Simulation summary

GaInScN₃ (C2/m, #12), Sn substitutional on Ga (site 1 of 2), 1/4 substitution
functional: WC
remark: doubtful: it includes the strain energy of another functional's geometry
substitution energy: 1.7 eV

ZrVAg (P4/nmm), W substituting for V, 1 in 8
functional: GGA-PBEsol
substitution energy: 0.0 eV

BiLa₂Te (R-3m, #166), P substitutional on Te, 1/7 substitution
functional: MS-PBEl
remark: doubtful: it includes the strain energy of another functional's geometry
substitution energy: 0.1 eV

IrO2 (P42/mnm), Na substituting for Ir, 1 in 8
functional: GGA-PBEsol
substitution energy: 0.0 eV

Cd₃STe₂ (P1, #1), I substitutional on Te (site 1 of 4), 1/8 substitution
functional: GGA-PBEsol
substitution energy: 0.2 eV

CaSc2Zr3N6 (P-1), Bi substituting for Zr (site 2 of 2), 1 in 9
functional: vdW-DF2
remark: doubtful: it includes the strain energy of another functional's geometry
substitution energy: 6.5 eV

Cr₂₃C₆ (Fm-3m, #225), Pb substitutional on Cr (4-fold site), 1/23 substitution
functional: r²SCAN
substitution energy: 2.1 eV

scheelite-type WBaO₄, Ag substitutional on W, 1/8 substitution
functional: r²SCAN
substitution energy: 14.9 eV

Ga₂In₅Sb₇ (I-4m2, #119), Bi substitutional on Sb (site 3 of 4), 1/14 substitution
functional: GGA-PBEsol
substitution energy: 0.3 eV

Sn₃Ge₂S₅Se₅ (P1, #1), P substitutional on S (site 2 of 5), 1/10 substitution
functional: r2SCAN+D3(BJ)
substitution energy: 2.1 eV

ThMg₂ (Fd-3m, #227), K substitutional on Th, 1/8 substitution
functional: HSE
substitution energy: 1.4 eV

thortveitite-type Ca₂As₂O₇, Sn substitutional on As, 1/6 substitution
functional: r2SCAN+D3(BJ)
remark: doubtful: it includes the strain energy of another functional's geometry
substitution energy: 2.2 eV

Ga₄InCu₃Ca₂ (P-4m2, #115), Ge substitutional on In, 1/4 substitution
functional: r²SCAN
substitution energy: -0.1 eV

Sc₂GeTe (R3m, #160), Se substitutional on Te, 1/7 substitution
functional: DFT-LDA
remark: doubtful: it includes the strain energy of another functional's geometry
substitution energy: -0.6 eV

MnVRb₂F₆ (Fm-3m, #225), Zr substitutional on vanadium, 1/4 substitution
functional: N12
substitution energy: 0.1 eV

Sr2Au3Al4Sb (P-4m2), In substituting for Au (4-fold site), 1 in 12
functional: vdW-DF3-opt2
remark: doubtful: it includes the strain energy of another functional's geometry
substitution energy: 0.7 eV